Crystal, Symmetry, Case, Functional, Remark, Result
Y5N, R-3m, "O substituting for N, 1 in 4", DFT (r2SCAN), -, a-axis lattice constant 3.539 Å; c lattice constant 44.58 Å; average of the 6 shortest interatomic distances from the doping site 2.460 Å; per-atom volume change ΔV/V0 -0.313 %
HfNbAu, P4/nmm, -, DFT (r2SCAN), -, density of states within about 0.2 eV of the Fermi energy 0.736 states/eV per atom
Mn5Ga6(001), #71, t_film = 17.7 Å, DFT (r2SCAN), -, magnetic moment 1.54 μ_B/atom
AgNiO2(100), #12, t_film = 10.4 Å, hybrid DFT (HSE06), -, magnetic moment 0.25 μ_B/atom
GaAl3Sb4, #38, -, WC, -, calculated maximum bandgap in the neighbourhood of the Fermi energy 0.501 eV; calculated occupied-unoccupied gap 0.501 eV
Ni2Ge, #194, "Pd-on-Ge substitution (Pd_{Ge}), substitution level 1/12", hybrid DFT (HSE06), -, density of states within about 0.4 eV of the Fermi energy 0.398 states/eV per atom
HfSnS4, #26, "two-dimensional (2D) nanosheet, N = 3 layers", r2SCAN+D3(BJ), -, electron affinity (EA) 6.21 eV
Na3Mg2BiO6, #12, "Rb-on-Na substitution (Rb_{Na}) (site 1 of 2), substitution level 1/12", DSH+SOC, -, calculated occupied-unoccupied gap 5.016 eV
HfZrSi2, P4/mmm, "(110) surface, 13.3 Å film", optB88-vdW, -, E_vac − EF 4.70 eV
15R-SiC, #160, "O-on-C substitution (O_{C}) (site 2 of 5), substitution level 1/35", r2SCAN+D4, -, substitution energy E_sub 0.62 eV
LaBiO2Te, I4mm, -, DFT (r2SCAN), -, calculated electronic band gap 1.15 eV
CsPbBr3, #63, -, PET-MAD-S 1.6 (machine-learned potential), -, formation energy -1.62 eV per atom
CaMnOS(100), #36, t_film = 9.4 Å, DFT (PBEsol), not the ground state, maximum local spin moment 3.903 μB
Ti3Sn, #139, -, DFT (PBEsol), -, density of states within about 0.2 eV of the Fermi energy 1.122 states/eV per atom; average vF 2.272 10⁵ m/s
HgZn3STe3, #38, -, DFT (r2SCAN), -, formation energy -0.51 eV per atom
Zr3GaN(110), #63, t_film = 9.7 Å, DFT (PBEsol), -, surface energy γ 2.27 J m-2
wurtzite BeO, P63mc, "Si substituting for O, 1 in 24", PBEsol+SOC, -, total spin magnetic moment of the cell 1.999 μB; maximum local spin moment 0.515 μB; largest single-atom μ_orb (magnitude) 0.001 μB
V8Mo4Cr(100), #12, t_film = 8.5 Å, r2SCAN+rVV10, -, E_vac − EF 3.97 eV
AuCu3In, Imma, -, r2SCAN+SOC, -, calculated electronic band gap 0.00 eV
V3Mo2Pd, P4/mmm, "(101) surface, 8.7 Å film", DFT (PBEsol), -, density of states within about 0.2 eV of the Fermi energy 0.904 states/eV per atom; near-EF spin polarization 9.35 %; maximum local spin moment 1.244 μB
CuBi3O6, #10, -, DFT (PBEsol), -, elastic-constant Debye temperature TD 271.8 K
Ta3Nb2Mo2P7, #156, "Hf-on-Nb substitution (Hf_{Nb}) (site 2 of 2), substitution level 1/6", BEEF-vdW, doubtful: it includes the strain energy of another functional's geometry, substitution energy E_sub -0.18 eV
LaCu2GaGe, #107, -, DFT (PBEsol), -, density of states within about 0.4 eV of the Fermi energy 0.392 states/eV per atom
RuPt7Al8, #221, -, DFT (PBEsol), -, bulk modulus K 205 GPa